Computed values

We ran r2SCAN on Sc2AsTe (space group R-3m) (+3% uniaxial strain parallel to [11-20]) and found that its mean atomic volume is 23.3 Å^3/atom. When TiMnCo6 (space group P4/mmm) ((001) in-plane biaxial strain of +0.5%) is calculated with PET-OMat-S (machine-learned potential), the mean atomic volume is 10.8 Å^3/atom. We ran r2SCAN on hexagonal tricobalt nitride ((11-20) in-plane biaxial strain of -1%) (remark: doubtful) and found that its mean atomic volume is 9.4 Å^3/atom. We ran PET-MAD-S 1.6+D3(BJ) (machine-learned potential) on Ga2IBr (space group C2/m) (-0.8% biaxial strain in the (001) plane) and found that its mean atomic volume is 33.7 Å^3/atom. We ran PET-OMAD-S (machine-learned potential) on Zn3Hg4STe6 (space group R3m) and found that its mean atomic volume is 30.4 Å^3/atom. We ran LDA on Cu4SnSb (space group P4mm) and found that its mean atomic volume is 15.2 Å^3/atom. We ran PET-OMat-S (machine-learned potential) on ZrRh8 (space group I4/mmm) and found that its mean atomic volume is 14.8 Å^3/atom. When CrAlF6 (space group P4/mmm) (spins parallel) is calculated with WC, the mean atomic volume is 12.8 Å^3/atom.